{"formula": "bare (0001) face of ruthenium", "case": "reaction C4H10N* + H2O → BuNH2 + OH* at a full inhibitor layer of butylamine (bound by BuNH2 → C4H10N* + ½ H2; 2.5 per nm²), 1.57 nm² cell", "xc": "rev-vdW-DF2//r²SCAN+rVV10", "remark": "r2SCAN+rVV10 missed its lab check on layers' densities and losses; a higher saddle may lie on the way", "E_TS − E_IS, with the adsorbed state as initial state (IS) [eV]": 0.86, "ΔE‡ relative to the separated reactants [eV]": 0.27}
{"formula": "Cl⁻ + ZnCl(CO) dissociation channel of isolated ZnCl2(CO)⁻", "xc": "ωB97M-V//ωB97X-D3(BJ)", "remark": "not checked against measurements; a ligand is only loosely held, with no true bond", "dissociation energy D_0 [eV]": 2.23}
{"formula": "bare, unpassivated amorphous InGaZnO4", "case": "Cl atom (bonded to Si; Cl-Si 2.12 Å; one of 3 alike) of intact adsorbed Si2Cl6, coverage 0.86 per nm²", "xc": "r²SCAN+rVV10", "remark": "one small patch, and a learned potential made the glass; at best metastable, as a reacted form is lower", "vertical distance above the highest heavy atom of the adsorbate-free surface [angstrom]": 1.0}
{"formula": "gas-phase dissociation InCl2(SMe)⁺ → InCl2⁺ + SMe", "xc": "ωB97M-V//ωB97X-D3(BJ)", "remark": "not checked against measurements", "dissociation energy D_0 [eV]": 1.69}
{"formula": "product-side complex on the gas-phase ligand-exchange pathway from TiF4 + Zn(C2H5)2 to Ti(C2H5)F3 + Zn(C2H5)F", "case": "singlet", "xc": "ωB97X-D3(BJ)", "S − ΣS(free reactants) at 298 K, 1 bar [J/(mol K)]": -150.3, "F–Zn bond length (additional bond between the reactants) [angstrom]": 2.01, "MBO of the extra F–Zn bond between the two reactants": 0.30, "Hirshfeld fragment charge (first reactant) [e]": -0.38}
{"formula": "orthorhombic SrAu2", "sg": "Imma, orthorhombic", "case": "r2SCAN structure, axes a < b < c", "xc": "PBEsol + Boltzmann transport with a constant mean free path", "remark": "not checked against measurements", "orbital magnetoresistance with the field perpendicular to the current (three-axis average, field × mean free path = 100 T nm) [%]": 2.1, "orbital magnetoresistance with the field perpendicular to the current (three-axis average, field × mean free path = 1000 T nm) [%]": 48, "three-axis-averaged longitudinal orbital magnetoresistance at Bλ = 100 T·nm [%]": 0.98, "three-axis-averaged longitudinal orbital magnetoresistance at Bλ = 1000 T·nm [%]": 16}
{"formula": "the gas-phase dissociative electron attachment e⁻ + Si(OH) → Si⁻ + OH", "xc": "r²SCAN-D4//ωB97X-D3(BJ)", "remark": "not checked against measurements", "thermochemical threshold at 0 K [eV]": 3.45}
{"formula": "gaseous AlCl2(NHMe)", "case": "name: dichloro(methylamido)aluminium", "xc": "B2GP-PLYP-D3(BJ)//ωB97X-D3(BJ)", "remark": "not checked against measurements", "AIE [eV]": 8.99, "electron affinity (adiabatic) [eV]": 0.59, "anion VDE [eV]": 1.73}
{"formula": "initially clean Cu(100) after adsorption of 7.9 O atoms per nm²", "case": "1.01 nm² cell", "xc": "r²SCAN+rVV10", "remark": "this method missed its lab check on level shifts", "work function [eV]": 5.37, "shift in work function (ΔΦ) caused by the surface modification [eV]": 0.77}
{"formula": "β-Si3N4", "sg": "P63/m, hexagonal", "case": "substitutional As impurity at the Si site, charge -2, spin 1/2, about C1 symmetry, nucleus: Si with 4 N at 1.70 to 1.76 Å, 2.91 Å from the atom with the most spin", "xc": "r²SCAN on HSE06 geometries", "remark": "this charge is never the stable one", "atomic spin population (Voronoi partitioning) [electrons]": 0.013}
{"formula": "baddeleyite-type HfO2", "case": "substitutional Fe impurity at the Hf site, in its lowest form at each charge", "xc": "HSE06 hybrid DFT", "remark": "the supercell may bias an open shell's anisotropy; not checked against measurements", "∂E^f/∂ε_biax, (001) plane, tensile ε > 0, q = -2, E_F = VBM [meV/%]": -92, "dE_f/dε (uniaxial stress ∥ [100], tensile ε > 0, q = -2, E_F = E_VBM) [meV/%]": -93}
{"formula": "AlMe3 adsorbed on bare 4H-SiC(11-20)", "case": "coverage 0.93 per nm², intact", "xc": "r²SCAN+rVV10", "remark": "this method missed its lab check; counts from the monomer, though the vapour can be largely dimers", "ΔE_ads (negative means binding) [eV]": -3.31}